compound; system; method; remark; ΔE‡ (from the adsorbed state) [eV]; transition-state energy referenced to the reactants at infinite separation [eV]
amorphous HfO2 with 6.7 × 10¹⁴ F atoms/cm²; reaction F* + HfCp(NMe2)3 → NMe2* + Hf(C5H5)F(NMe2)2 (HfCp(NMe2)3 = (cyclopentadienyl)tris(dimethylamido)hafnium), slab cell with a surface area of 1.19 nm²; r2SCAN+rVV10; "this method missed its lab check on barriers; one patch of a glass that a learned potential made; the saddle may be that of another motion; the slab has a lower form"; 1.13; -1.25
TiN(111) with the next layer's N sites all occupied by O, H on one in three O, and the product of WCl5 reacting at O-H* to give O-WCl4* and HCl; reaction WCl4* + H2 → WHCl3* + HCl, slab cell with a surface area of 0.93 nm²; optB88-vdW//r2SCAN+rVV10; "not checked against measurements; a lower path may exist; the precursor's own reaction is doubtful"; 1.03; 1.09